{"formula": "VHfTaC3(100) slab", "sg": "I4mm, tetragonal", "case": "4.7 Å film", "xc": "DFT (PBEsol)", "density of states within about 0.2 eV of the Fermi level [states/eV per atom]": 0.572}
{"formula": "Ru2Co3", "case": "slab model of the (001) surface, about 13 Å thick ({110} on the underlying cubic axes)", "xc": "r2SCAN meta-GGA", "density of states within about 0.2 eV of the Fermi level [states/eV per atom]": 1.043, "spin polarisation near the Fermi level [%]": -32.34, "largest spin moment on one atom [μB]": 2.012}
{"formula": "RhGaSb", "sg": "F-43m", "xc": "r²SCAN+rVV10", "density of states within about 0.2 eV of the Fermi level [states/eV per atom]": 0.382, "mean Fermi velocity [10⁵ m/s]": 7.957}
{"formula": "Sr2IrN2(001) slab", "sg": "I4/mmm, tetragonal", "case": "12.4 Å film", "xc": "DFT (PBEsol)", "density of states within about 0.2 eV of the Fermi level [states/eV per atom]": 0.679}
{"formula": "Ti2WAl", "sg": "P4/mmm", "case": "(110) surface, 11.4 Å film", "xc": "DFT (PBEsol)", "density of states within about 0.2 eV of the Fermi level [states/eV per atom]": 0.893}
{"formula": "Mo3Ge2Si4(001) slab", "sg": "I4/mmm, tetragonal", "case": "11.9 Å film", "xc": "BEEF-vdW", "density of states within about 0.2 eV of the Fermi level [states/eV per atom]": 0.487}
{"formula": "Ca2AlSi(010) slab", "sg": "Amm2, orthorhombic", "case": "15.5 Å film", "xc": "r2SCAN meta-GGA", "density of states within about 0.2 eV of the Fermi level [states/eV per atom]": 0.401}
{"formula": "AuAg4Zn4(110) slab", "sg": "I4/mmm, tetragonal", "case": "18.6 Å film", "xc": "r2SCAN meta-GGA", "density of states within about 0.2 eV of the Fermi level [states/eV per atom]": 0.287}
{"formula": "CaPtZnAl2(100) slab", "sg": "I4mm, tetragonal", "case": "8.2 Å film", "xc": "DFT (PBEsol)", "density of states within about 0.2 eV of the Fermi level [states/eV per atom]": 0.621}
{"formula": "Ti3TaNb(110) slab", "sg": "C2/m, monoclinic", "case": "12.8 Å film", "xc": "HSE06 hybrid DFT", "density of states within about 0.2 eV of the Fermi level [states/eV per atom]": 1.016}
{"formula": "NiCuF6", "sg": "R-3", "xc": "r2SCAN meta-GGA", "remark": "doubtful", "density of states within about 0.2 eV of the Fermi level [states/eV per atom]": 0.317, "spin polarisation near the Fermi level [%]": -100, "largest spin moment on one atom [μB]": 1.053}
{"formula": "Ta2NbMo8", "sg": "C2/m", "case": "(001) surface, 20.5 Å film", "xc": "DFT (PBEsol)", "density of states within about 0.2 eV of the Fermi level [states/eV per atom]": 0.660}
{"formula": "Au3Ag2Zn2(001) slab", "sg": "C2/m, monoclinic", "case": "6.3 Å film", "xc": "r2SCAN meta-GGA", "remark": "doubtful", "density of states within about 0.2 eV of the Fermi level [states/eV per atom]": 0.367}
{"formula": "SrCa4Au2", "case": "slab model of the (001) surface, about 8 Å thick (on the ordered crystal's own axes), with Y for the outermost Ca", "xc": "DFT (PBEsol)", "density of states within about 0.2 eV of the Fermi level [states/eV per atom]": 1.203}
{"formula": "C40 TaSi2", "sg": "P6422", "case": "(11-20) surface, 10.3 Å film", "xc": "r2SCAN meta-GGA", "density of states within about 0.2 eV of the Fermi level [states/eV per atom]": 0.420}
{"formula": "Au6Ag2Ge(010) slab", "sg": "Cmmm, orthorhombic", "case": "14.1 Å film", "xc": "DFT (PBEsol)", "density of states within about 0.2 eV of the Fermi level [states/eV per atom]": 0.368}